First-principles data

SiMe3(NMe2) adsorbed on bare α-quartz SiO2(0001), closed by siloxane bridges, coverage 0.70 per nm², intact; r²SCAN+rVV10; minimum nonbonded H(ads)···O(surf) distance 2.55 Å
H-saturated Si(100)-2×1 (two H per dimer, one on each Si), band of the scissor of CH2 bonded to C and N (mixed with the antisymmetric deformation of CH3 bonded to C; one mode per cell) at the reacting site after the step Si-H* + Hf(NEtMe)4 → Si-NEtMe* + HfH(NEtMe)3, 1.2 nm² cell; r²SCAN+rVV10 (remark: the product may have lower forms); harmonic frequency 1458 cm^-1
a single Mo adatom on Mo(110) with Al in a quarter of its top layer; transition-state theory on r²SCAN+rVV10 (remark: not checked against measurements; the added element's arrangement is assumed); jump rate per path along the easiest diffusion direction at 25 °C 1.7e-09 s⁻¹; jump rate per path along the easiest diffusion direction at 100 °C 3.2e-05 s⁻¹; jump rate per path along the easiest diffusion direction at 250 °C 2.4 s⁻¹; jump rate per path along the easiest diffusion direction at 400 °C 1200 s⁻¹
electron-impact fragmentation of TeHI gas into the cation TeH⁺ and the atomic anion I⁻; B2GP-PLYP-D3(BJ)//ωB97X-D3(BJ) (remark: not checked against measurements); thermochemical threshold E_th(0 K) 7.63 eV
bare W(110) surface, one impact of a neutral 50 eV Ar atom, incident along the normal, aimed at a point 0.1 Å from the highest W atom, on a line that passes 0.10 Å from W at the top and 1.48 Å from W 2.1 Å below the top, slab at 0 K, depths below the host's highest atom, negative above it; r²SCAN molecular dynamics (remark: one trajectory, not a mean); instantaneous slab kinetic energy (t = 27.1 fs) 23.68 eV; instantaneous slab kinetic energy (t = 33.6 fs) 23.41 eV; instantaneous slab kinetic energy (t = 39.7 fs) 19.04 eV; instantaneous slab kinetic energy (t = 45.8 fs) 14.79 eV; instantaneous slab kinetic energy (t = 51.8 fs) 13.40 eV; instantaneous slab kinetic energy (t = 97.6 fs) 9.85 eV
non-crystalline InGaZnO4 carrying 6.9 OH per nm² of surface, Zr atom (in Cl2HOZr; bonded to O and 2 Cl, and to 2 O of the surface) of the adsorbed product of the step O-ZrCl3* + H2O → O-ZrCl2(OH)* + HCl (earlier: ZrCl4 binds at O-H and loses Cl as HCl), coverage 0.86 per nm²; PBEsol ΔSCF on r²SCAN+rVV10 geometries (remark: its lab check passed, but had no case like this; one small patch, and a learned potential made the glass; the surface is metastable, as it has a lower form; its calibration, in a metal, may not carry over; the product may have lower forms; less sure for a transition metal in a compound); Zr 3d5/2 BE (vs. E_vac of the adsorbate-free surface, one-point calibration to experiment) 185.91 eV
non-crystalline Al2O3 with 7.2 surface OH groups per square nanometer, reaction Hf(OiPr)4 → Hf(OiPr)3* + OiPr* (Hf(OiPr)4 = tetraisopropoxohafnium), 2.22 nm² cell; r²SCAN+rVV10 (remark: an unconfirmed saddle; one patch of a glass that a learned potential made; other bonds change too; the saddle may be that of another motion; the slab has a lower form); Bader atomic charge of the Al atom taking part in the reaction, at the transition state 2.60 e; Bader atomic charge of the Hf atom taking part in the reaction, at the transition state 2.73 e
B82-Zr2Al (space group P6_3/mmc), r2SCAN structure; PBEsol + Boltzmann transport with a constant relaxation time (remark: the same calculation in r2SCAN missed its lab check on Hall coefficients for a constant mean free path; a component's sign depends on the scattering that is assumed); ordinary R_H at 295 K (H ∥ a, low-field limit, negative if electron-like) -0.358 ×10⁻¹⁰ m³/C; low-field ordinary Hall coefficient R_H at 295 K for B ∥ c 4.53 ×10⁻¹⁰ m³/C; 295 K ordinary Hall coeff. (low field, avg. over directions, − for electrons, + for holes) 1.27 ×10⁻¹⁰ m³/C
neutral V atom interacting with a neutral Xe atom in vacuum, lowest electronic state found, head-on collision, by centre-of-mass energy; scalar-relativistic CCSD(T) (remark: not checked against measurements); apsis of the collision at 1000 eV 0.618 Å; apsis of the collision at 3000 eV 0.4359 Å
amorphous multicomponent oxide with In, Ga and Zn cations in a mole ratio of 5:1:3, O atom (bonded to 1 In, 1 Ga and 1 Zn; 3.30 Å from the defect) at an O vacancy (charge +2; the missing O was bonded to 2 In, 1 Ga and 1 Zn; nearest metals In at 2.3 Å, In at 2.3 Å, Zn at 2.5 Å, Ga at 2.9 Å and In at 3.3 Å); LAK on r²SCAN geometries (remark: such values missed their lab check; a learned potential made the glass; the structure isn't a minimum in HSE06; includes a lasting rearrangement of the glass); ¹⁷O QCC (C_Q) 4.44 MHz
SiH2F2/C49-TiSi2(021) (Si-terminated, a < c < b); r²SCAN+rVV10//rev-vdW-DF2 (remark: the same calculation in rev-vdW-DF2 missed its lab check; some starts fell apart, so it may be short-lived); binding energy to the surface (negative if bound) -0.26 eV; formation energy referenced to gas-phase HF, SiH4 and H2 -2.86 eV
the reaction N2O* → N2* + O* on Ru(0001) precovered with 1.9 (EtCp) per nm², 1.59 nm² cell; r²SCAN+rVV10//rev-vdW-DF2 (remark: the same calculation in rev-vdW-DF2 missed its lab check on clean surfaces' barriers; the barrier may be too high, as the path starts above the reactants' lowest state; the saddle has no imaginary mode on a rigid slab; the saddle is mainly another motion than the bond's breaking); activation barrier relative to the adsorbed reactant 0.64 eV; reverse barrier referenced to the products adsorbed separately 3.23 eV; TS energy vs. gas-phase reactant -1.21 eV
hydroxylated m-ZrO2(-111) with 4.5 × 10¹⁴ bridging OH/cm², reaction O-[C4H12NSi]* + Zr(NMe2)4 → O-Zr(NMe2)3* + [C4H12NSi]NMe2* (Zr(NMe2)4 = tetrakis(dimethylamido)zirconium) at a full inhibitor layer of bis(dimethylamino)dimethylsilane (bound by SiMe2(NMe2)2 + H* → SiC4H12N* + C2H7N; 2.3 per nm²), 1.33 nm² cell, gas at 10 Pa; transition-state theory on optB88-vdW//r²SCAN+rVV10 (remark: not checked against measurements; from a constrained structure, not a true saddle; the final products' energy is unknown; the reference layer relaxed to a lower form; with estimated vibrations); lg(r_net / s⁻¹) per site, competing pathways excluded, T = 150 °C -47.1; lg(r_net / s⁻¹) per site, competing pathways excluded, T = 250 °C -39.7; lg(r_net / s⁻¹) per site, competing pathways excluded, T = 350 °C -34.6
amorphous multicomponent oxide with In, Ga and Zn cations in a mole ratio of 2:1:2, O atom (of those within 4 Å) whose 1s level changes most at an O vacancy holding one H (charge -1; with two electrons trapped on metals); LAK ΔSCF on r²SCAN geometries (remark: not checked against measurements; a learned potential made the glass; most sites may ionize in a larger cell; some sites aren't minima in HSE06; some sites include a lasting rearrangement of the glass; most sites are probably less stable than at charge +1); O 1s ΔBE spread (1σ over 10 sites) 0.55 eV
gas-phase dissociation (SiMe2OMe)2O → CH3OSi(CH3)OSi(CH3)2OCH3 + CH3, parent molecule: 1,3-dimethoxytetramethyldisiloxane; B2GP-PLYP-D3(BJ)//ωB97X-D3(BJ) (remark: not checked against measurements); D_0 3.97 eV
interstitial O near the a-HfO2/a-InGaZnO4 interface, 1.4 Å into the amorphous InGaZnO4 from interface 1, bonded to 1 O at charge +2, bonded to 1 Ga + 3 Zn at charge -2; r²SCAN (remark: one site in one model; includes a wider rearrangement of the stack; the defect moves or rebonds away from this site; the same calculation in HSE06 missed its lab check); effective electron correlation energy, U_eff, of the defect in charge state 0 1.32 eV; effective electron correlation energy, U_eff, of the defect in charge state -1 -0.26 eV